Simulation summary

With r2SCAN+rVV10, we obtain for Pt(001)/NaTaO3(120) (remark: this method failed a lab check: a work of adhesion's change between two substrates) a work of separation (WoS) of 1.06 J/m^2, a work of adhesion (capped at twice the metal surface energy) of 1.06 J/m^2 and an angle of contact of 125 °.

With r2SCAN+rVV10, we obtain for V3Sb(100) [Pm-3n]/TaN(100) [Fm-3m] a work of interfacial separation of 2.95 J/m^2, a shortest interatomic distance across the interface of 1.93 angstrom and a work function of V3Sb minus that of TaN of 0.359 eV.

With r2SCAN+rVV10, we obtain for BP(110) [F-43m]/RuSi(110) [P2_13] a work of interfacial separation of 2.76 J/m^2, a shortest interatomic distance across the interface of 2.02 angstrom and an interfacial dipole shift of -0.0821 eV.

With r2SCAN+rVV10, we obtain for Fm-3m Al(100) on I41/amd ThCl4(101) (remark: this method failed a lab check: work of separation) a work of interfacial separation of 0.212 J/m^2.

Calculations on C2/m Pt3Si(10-1) on Cmce BaB2Se6(001) with r2SCAN+rVV10 (remark: this method failed a lab check: work of separation) yield a work of interfacial separation of 0.653 J/m^2.

With r2SCAN+rVV10, we obtain for F-43m BeTe(110) on Fm-3m Mg2Sn(110) a work of interfacial separation of 0.349 J/m^2, a shortest interatomic distance across the interface of 2.58 angstrom and an interfacial dipole shift of 0.715 eV.

Calculations on Ni2Si(101) [Pnma]/Sb2TeSe2(0001) [R3m] with r2SCAN+rVV10 (remark: this method failed a lab check: work of separation) yield a work of interfacial separation of 1.01 J/m^2.

With r2SCAN+rVV10, we obtain for Pna21 CdP2(100) on P4mm BaTiO3(110) a work of interfacial separation of 0.854 J/m^2, a shortest interatomic distance across the interface of 2.21 angstrom and an interfacial dipole shift of 0.693 eV.

With r2SCAN+rVV10, we obtain for Fm-3m CoSi2(111) on P-3m1 TiS2(0001) (remark: this method failed a lab check: work of separation) a work of interfacial separation of 0.988 J/m^2.

With r2SCAN+rVV10, we obtain for P63/mmc Cr2AlC(0001) on R3m InSe(0001) (remark: this method failed a lab check: work of separation) a work of interfacial separation of 1.77 J/m^2.

Calculations on I4/mcm Fe2B(001) on Pm-3n V3Sn(100) with r2SCAN+rVV10 yield a work of interfacial separation of 4.64 J/m^2, a shortest interatomic distance across the interface of 2.10 angstrom and a work function of Fe2B minus that of V3Sn of 0.917 eV.

Calculations on Imma Zn2SnO4(001) [spinel (100)] on P-4m2 InGaP2(100) [zincblende (110)] with r2SCAN+rVV10 yield a work of interfacial separation of 1.38 J/m^2, a shortest interatomic distance across the interface of 2.18 angstrom and an interfacial dipole shift of -0.534 eV.

Calculations on TaRu(111) [P4/mmm]/BiGaO3(001) [Pcca] with r2SCAN+rVV10 (remark: this method failed a lab check: work of separation) yield a work of interfacial separation of 2.24 J/m^2.

With r2SCAN+rVV10, we obtain for Cu(111) [Fm-3m]/Li3As(0001) [P6_3/mmc] (remark: this method failed a lab check: work of separation) a work of interfacial separation of 1.02 J/m^2.

Calculations on Pnma CaTiO3(100) on Fd-3m Ca2Ta2O7(110) with r2SCAN+rVV10 yield a work of interfacial separation of 0.855 J/m^2, a shortest interatomic distance across the interface of 2.16 angstrom and an interfacial dipole shift of 0.115 eV.

With r2SCAN+rVV10, we obtain for TmMg(110) [Pm-3m]/TiO2(110) [P4_2/mnm] (remark: this method failed a lab check: work of separation) a work of interfacial separation of 3.01 J/m^2.

Calculations on CsBr(100) [Pm-3m]/MgO(100) [Fm-3m] with r2SCAN+rVV10 yield a work of interfacial separation of 0.208 J/m^2, a shortest interatomic distance across the interface of 2.94 angstrom and an interfacial dipole shift of 0.0768 eV.

With r2SCAN+rVV10, we obtain for TeO2(101) [P4_12_12]/Te2SO7(010) [Pmn2_1] a work of interfacial separation of 0.171 J/m^2, a shortest interatomic distance across the interface of 2.86 angstrom and an interfacial dipole shift of 0.514 eV.

With r2SCAN+rVV10, we obtain for Te(10-10) [P3_121]/B6As(10-11) [R-3m] a work of interfacial separation of 1.39 J/m^2, a shortest interatomic distance across the interface of 2.20 angstrom and an interfacial dipole shift of -0.151 eV.

With r2SCAN+rVV10, we obtain for BeS(110) [F-43m]/Sr2Si(100) [Pnma] a work of interfacial separation of 0.611 J/m^2, a shortest interatomic distance across the interface of 2.23 angstrom and an interfacial dipole shift of 1.44 eV.

With r2SCAN+rVV10, we obtain for ZnTiO3(0001) [R-3]/ZrS2(0001) [P-3m1] a work of interfacial separation of 0.487 J/m^2, a shortest interatomic distance across the interface of 2.51 angstrom and an interfacial dipole shift of 0.460 eV.

Calculations on Ge2Sb2Te5(0001) [P-3m1]/MgI2(0001) [P-3m1] with r2SCAN+rVV10 yield a work of interfacial separation of 0.236 J/m^2, a shortest interatomic distance across the interface of 4.18 angstrom and an interfacial dipole shift of 0.160 eV.

With r2SCAN+rVV10, we obtain for Pb(111) [Fm-3m]/Hf5Te4(110) [I4/m], coincidence cell 2 a work of interfacial separation of 0.880 J/m^2, a shortest interatomic distance across the interface of 3.06 angstrom and a work function of Pb minus that of Hf5Te4 of 0.345 eV.

With r2SCAN+rVV10, we obtain for I41md NbAs(103) on R-3c LaAlO3(11-20) (remark: this method failed a lab check: work of separation) a work of interfacial separation of 0.871 J/m^2.

Calculations on Cu(111) [Fm-3m]/CaCl2(100) [Pnnm] with r2SCAN+rVV10 (remark: this method failed a lab check: work of separation) yield a work of interfacial separation of 0.432 J/m^2.

Calculations on FeAl6(001) [Cmcm]/Bi2GeTe4(0001) [R-3m] with r2SCAN+rVV10 (remark: this method failed a lab check: work of separation) yield a work of interfacial separation of 0.930 J/m^2.

Calculations on In(110) [I4/mmm]/RuO2(101) [P4_2/mnm], coincidence cell 4 with r2SCAN+rVV10 yield a work of interfacial separation of 1.81 J/m^2, a shortest interatomic distance across the interface of 2.17 angstrom and a work function of In minus that of RuO2 of -1.29 eV.

With r2SCAN+rVV10, we obtain for I41/amd BaCu2O2(100) on Pmc21 AlGaN2(100) [wurtzite (11-20)] a work of interfacial separation of 2.08 J/m^2, a shortest interatomic distance across the interface of 1.85 angstrom and an interfacial dipole shift of -2.44 eV.

With r2SCAN+rVV10, we obtain for I41/amd Sn(110) on P63/mmc NiAs(10-10) a work of interfacial separation of 1.41 J/m^2, a shortest interatomic distance across the interface of 2.62 angstrom and a work function of Sn minus that of NiAs of -0.517 eV.

With r2SCAN+rVV10, we obtain for Mo2C(010) [Pbcn]/CoSi(111) [P2_13] a work of interfacial separation of 4.40 J/m^2, a shortest interatomic distance across the interface of 1.89 angstrom and a work function of Mo2C minus that of CoSi of -0.649 eV.

Calculations on HfMo2(110) [Fd-3m]/Ti5Si3(10-11) [P6_3/mcm], coincidence cell 3 with r2SCAN+rVV10 yield a work of interfacial separation of 4.60 J/m^2, a shortest interatomic distance across the interface of 2.46 angstrom and a work function of HfMo2 minus that of Ti5Si3 of 0.253 eV.

With r2SCAN+rVV10, we obtain for Si2N2O(110) [Cmc2_1]/Si(110) [Fd-3m], coincidence cell 2 a work of interfacial separation of 1.72 J/m^2, a shortest interatomic distance across the interface of 1.77 angstrom and an interfacial dipole shift of -0.181 eV.